DFT results

Calculations on the band of the symmetric C-H stretch of CH3 bonded to Mo (one mode per cell) at the reacting site after the step O-MoCl4* + AlMe3 → O-MoMeCl3* + AlMe2Cl (earlier: MoCl5 binds at O-H and loses Cl as HCl) on α-cristobalite SiO2(101) surface with 4.9 single silanol groups per nm² (slab model with a cell area of 1.6 nm²) with PBEsol (remark: such values missed their lab check in r2SCAN+rVV10; the product may have lower forms) yield a harmonic wavenumber of 2922 cm-1.
With r2SCAN, we obtain for diffusion of the substitutional Zn–V_Al complex along the [1-10]-axis Σ3 (111) symmetric tilt grain boundary of IrAl (CsCl type) (remark: not checked against measurements) a segregation energy from the same defect in bulk IrAl (negative if bound) of 2.06 eV.
Calculations on the gallium–silicon complex (Ga_Al–Si_Al) in θ-Al2O3 (charge 0, spin 1/2, on the Al site with 4 O at a mean 1.77 Å and the Al site with 4 O at a mean 1.77 Å, about C1 symmetry, nucleus: O with 1 Si at 1.68 Å and 2 Al at 1.90 to 1.95 Å, 1.68 Å from the atom with the most spin) with HSE06 (remark: this charge is never the stable one; the sign means little, as η is near 1) yield a quadrupole coupling eQVzz/h of ¹⁷O of 3.91 MHz and a field-gradient asymmetry η of 1.
With DD-PBE0, we obtain for F_O in low-density a-InGaZnO4 (4.75 g/cm³) (O site with bonds of 1.88 Å to Ga, 2.01 Å to Zn, and 2.26 and 2.45 Å to In before substitution) (remark: a learned potential made the glass; not checked against measurements; one site in one model; one of its charges may have a lower form; includes a lasting rearrangement of the glass) a transition level below conduction band (+1/-1) of 0.35 eV.
With transition-state theory on r2SCAN+rVV10, we obtain for the reaction Zr-O + H2S → Zr-SH + H-O of one molecule with one Zr-O bond in ZrO2 glass (at one 2.23 Å bond chosen for a low-lying TS, where the attacked Zr has 6 O neighbors and the leaving O has 4 Zr, at 96°, 100° and 121° to the bond) (remark: not checked against measurements; a learned potential made the glass; other bonds change too; the search is unsure in glasses with a metal; includes the molecule's move from another atom, where it may react more easily; the attacked bond doesn't fully break; no tunnelling or back reaction) a log10 of the rate constant in s⁻¹ (once the molecule is beside the bond, 400 °C) of 12.2 and a log10 of the rate constant in s⁻¹ (once the molecule is beside the bond, 900 °C) of 12.6.
With TASK on r2SCAN geometries, we obtain for Br-doped InGaZnO4 (R3m, 6.25% of O sites substituted, 3.1×10²¹ cm⁻³) (Ga and Zn on distinct layers, neutral supercell dopants, site coordinated by 1 Ga + 3 Zn, host r2SCAN lattice constants, 3m site symmetry, SOC neglected) (remark: not checked against measurements; the structure may be peculiar to so small a cell; the mass is rough, as the band is strongly mixed) a band velocity relative to the undoped band's (corrected for the array's band folding, at the Fermi surface) of 0.92.
Calculations on the reaction GeH3SiH3(g) + H* → GeH3* + SiH4(g) (exchange with a surface group; the molecule's Ge atom gives one of its own H atoms to the leaving group, and takes the surface's) at a surface Si atom on H-Si(110) surface (computational cell spanning 1.25 nm^2) with rev-vdW-DF2//r2SCAN+rVV10 (remark: not checked against measurements) yield an adsorption energy before reaction (negative if bound) of -0.26 eV, a reaction energy (from the separated reactants to the separated products) of -0.22 eV, a reaction energy (from the separated reactants to the adsorbed products, before desorption) of -0.40 eV and a desorption energy of the gaseous product of 0.18 eV.
With r2SCAN-D4/SMD//B3LYP-D4, we obtain for the combined attack of H3PO4(aq) and H3O⁺(aq) that cleaves the Si–N bond in silicon nitride modeled as the cluster Si(NHSiH3)2F-NHSiH3 (with 3 extra water molecules treated explicitly, 1 mol L⁻¹ preassembled etchant, via an associative pathway) (remark: this method missed its lab check; ωB97M-V's Si-N barriers are far below those from measured etch rates) a Gibbs energy barrier at 25 °C (largest rise from the reactants or any minimum reached first) of 32.4 kJ/mol and a log10 of the Eyring rate per bond in s⁻¹ (25 °C, 1 mol/L of preassociated etchant) of 7.1.